Within r2SCAN+rVV10, C6H6NNaO3S in P21/c is found to have an average Bader volume per Na atom of 8.4 Å^3, an average Bader volume per C atom of 11.5 Å^3, an average Bader volume per O atom of 16.7 Å^3, an average Bader volume per N atom of 15.2 Å^3, an average Bader volume per H atom of 6.0 Å^3 and an average Bader volume per S atom of 5.0 Å^3.
CrMnRu2 in Amm2 was studied in DFT-r2SCAN, where its average Bader volume per Cr atom equals 10.6 Å^3, its average Bader volume per Mn atom equals 11.0 Å^3 and its average Bader volume per Ru atom equals 15.9 Å^3.
Within DFT-r2SCAN, V4Cr2C3S3 in C2/c is found to have an average Bader volume per V atom of 8.5 Å^3, an average Bader volume per Cr atom of 8.5 Å^3, an average Bader volume per C atom of 11.3 Å^3 and an average Bader volume per S atom of 17.6 Å^3.
Within DFT-r2SCAN, Co4Ga5Pd in P4/mmm is found to have an average Bader volume per Co atom of 12.0 Å^3, an average Bader volume per Pd atom of 16.3 Å^3 and an average Bader volume per Ga atom of 11.6 Å^3.
Within DFT-r2SCAN, HO5PPd in P-1 is found to have an average Bader volume per Pd atom of 10.8 Å^3, an average Bader volume per H atom of 1.5 Å^3, an average Bader volume per P atom of 2.8 Å^3 and an average Bader volume per O atom of 13.7 Å^3.
Within DFT-r2SCAN, LaPd2Sc2 in I4/mmm is found to have an average Bader volume per La atom of 25.8 Å^3, an average Bader volume per Sc atom of 13.0 Å^3 and an average Bader volume per Pd atom of 32.1 Å^3.
NaCSO3Cl3·H2O in P21/c was studied in r2SCAN+rVV10, where its average Bader volume per Na atom equals 8.7 Å^3, its average Bader volume per H atom equals 2.0 Å^3, its average Bader volume per C atom equals 6.3 Å^3, its average Bader volume per S atom equals 4.7 Å^3, its average Bader volume per Cl atom equals 28.5 Å^3 and its average Bader volume per O atom equals 17.4 Å^3.
Within DFT-r2SCAN, LiAgPtF6 in P-31c is found to have an average Bader volume per Li atom of 3.0 Å^3, an average Bader volume per Ag atom of 19.8 Å^3, an average Bader volume per Pt atom of 12.4 Å^3 and an average Bader volume per F atom of 14.4 Å^3.
Within r2SCAN+rVV10, Cs6Po2O in P-3m1 is found to have an average Bader volume per Cs atom of 39.3 Å^3, an average Bader volume per Po atom of 65.1 Å^3 and an average Bader volume per O atom of 19.0 Å^3.
Within DFT-r2SCAN, HfMg in P-3m1 is found to have an average Bader volume per Mg atom of 16.4 Å^3 and an average Bader volume per Hf atom of 28.8 Å^3.
Within r2SCAN+rVV10, HfS2Se4Ta2 in Pm is found to have an average Bader volume per Hf atom of 12.4 Å^3, an average Bader volume per Ta atom of 14.0 Å^3, an average Bader volume per Se atom of 27.1 Å^3 and an average Bader volume per S atom of 26.2 Å^3.
Within DFT-r2SCAN, D019 Ga3Pu is found to have an average Bader volume per Pu atom of 21.7 Å^3 and an average Bader volume per Ga atom of 18.8 Å^3.
Within DFT-r2SCAN, GeP7 in P21/c is found to have an average Bader volume per Ge atom of 25.0 Å^3 and an average Bader volume per P atom of 21.2 Å^3.
Fe2Li2Mo3O12 in Pbcn was studied in r2SCAN+U, where its average Bader volume per Li atom equals 3.3 Å^3, its average Bader volume per Fe atom equals 9.7 Å^3, its average Bader volume per Mo atom equals 11.4 Å^3 and its average Bader volume per O atom equals 18.0 Å^3.
Within r2SCAN+rVV10, Ag3Cl8 in C2/m is found to have an average Bader volume per Ag atom of 18.0 Å^3 and an average Bader volume per Cl atom of 27.1 Å^3.
Within DFT-r2SCAN, CuLiO2Pu2Se2 in P-4m2 is found to have an average Bader volume per Li atom of 3.3 Å^3, an average Bader volume per Cu atom of 15.2 Å^3, an average Bader volume per Pu atom of 19.2 Å^3, an average Bader volume per O atom of 12.0 Å^3 and an average Bader volume per Se atom of 29.0 Å^3.
Within DFT-r2SCAN, Cr5HgSe8 in C2/m is found to have an average Bader volume per Hg atom of 33.6 Å^3, an average Bader volume per Cr atom of 10.7 Å^3 and an average Bader volume per Se atom of 26.8 Å^3.
Within DFT-r2SCAN, AuPt4 in Immm is found to have an average Bader volume per Pt atom of 15.7 Å^3 and an average Bader volume per Au atom of 15.7 Å^3.
Within DFT-r2SCAN, Ca3RhAu2 in Pnma is found to have an average Bader volume per Ca atom of 15.0 Å^3, an average Bader volume per Rh atom of 27.6 Å^3 and an average Bader volume per Au atom of 37.8 Å^3.
Within r2SCAN+rVV10, PaTe8Tl4Y3 in R-3m is found to have an average Bader volume per Tl atom of 31.9 Å^3, an average Bader volume per Y atom of 16.8 Å^3, an average Bader volume per Pa atom of 24.2 Å^3 and an average Bader volume per Te atom of 43.5 Å^3.
K2SrPbO4 in P2/m was studied in DFT-r2SCAN, where its average Bader volume per K atom equals 19.1 Å^3, its average Bader volume per Sr atom equals 16.5 Å^3, its average Bader volume per Pb atom equals 15.6 Å^3 and its average Bader volume per O atom equals 16.1 Å^3.
KCdMnCl6 in C2/c was studied in r2SCAN+U+rVV10, where its average Bader volume per K atom equals 21.6 Å^3, its average Bader volume per Cd atom equals 16.0 Å^3, its average Bader volume per Mn atom equals 9.6 Å^3 and its average Bader volume per Cl atom equals 32.1 Å^3.
Within DFT-r2SCAN, Bi2(SO4)3 in R-3 is found to have an average Bader volume per Bi atom of 18.3 Å^3, an average Bader volume per S atom of 3.5 Å^3 and an average Bader volume per O atom of 17.2 Å^3.
C17H17NO2S in P21 was studied in r2SCAN+rVV10, where its average Bader volume per C atom equals 9.7 Å^3, its average Bader volume per H atom equals 5.9 Å^3, its average Bader volume per O atom equals 16.1 Å^3, its average Bader volume per N atom equals 13.4 Å^3 and its average Bader volume per S atom equals 24.7 Å^3.
Within DFT-r2SCAN, Ag8AuPd2 in C2/m is found to have an average Bader volume per Pd atom of 17.1 Å^3, an average Bader volume per Ag atom of 16.4 Å^3 and an average Bader volume per Au atom of 19.7 Å^3.
Ta8W in I4/mmm was studied in DFT-r2SCAN, where its average Bader volume per Ta atom equals 17.5 Å^3 and its average Bader volume per W atom equals 19.9 Å^3.
Within DFT-r2SCAN, Ca2Ga2Si2Sr in Immm is found to have an average Bader volume per Sr atom of 19.7 Å^3, an average Bader volume per Ca atom of 15.6 Å^3, an average Bader volume per Ga atom of 24.5 Å^3 and an average Bader volume per Si atom of 36.0 Å^3.
Within DFT-r2SCAN, Cu2IrZr3 in Cmmm is found to have an average Bader volume per Zr atom of 14.5 Å^3, an average Bader volume per Ir atom of 25.3 Å^3 and an average Bader volume per Cu atom of 18.1 Å^3.
AgPd2Zr2 in P4/mbm was studied in DFT-r2SCAN, where its average Bader volume per Zr atom equals 14.3 Å^3, its average Bader volume per Pd atom equals 21.6 Å^3 and its average Bader volume per Ag atom equals 22.1 Å^3.
Within DFT-r2SCAN, As3La2Rh4Ti in P-4m2 is found to have an average Bader volume per La atom of 20.6 Å^3, an average Bader volume per Ti atom of 11.2 Å^3, an average Bader volume per Rh atom of 19.3 Å^3 and an average Bader volume per As atom of 18.5 Å^3.
BaCaF7Mo in P21/c was studied in r2SCAN+U, where its average Bader volume per Ba atom equals 24.5 Å^3, its average Bader volume per Ca atom equals 11.6 Å^3, its average Bader volume per Mo atom equals 12.6 Å^3 and its average Bader volume per F atom equals 14.6 Å^3.
Within r2SCAN+rVV10, La6PdTe5 in C2/m is found to have an average Bader volume per La atom of 24.5 Å^3, an average Bader volume per Pd atom of 37.3 Å^3 and an average Bader volume per Te atom of 42.1 Å^3.